Computed values

| crystal | case | theory | remark | molecular adsorption energy (negative if bound) [eV] |
|---|---|---|---|---|
| a-HfO2 with a surface OH coverage of 6.7 per nm² | H2O adsorbed on a full inhibitor layer of HCOOH (bound by HCOOH + OH* → CHO2* + H2O; 6.7 per nm²), 1.19 nm² supercell | r2SCAN+rVV10 | this method missed its lab check on layers' densities and losses; one patch of a glass that a learned potential made | -0.79 |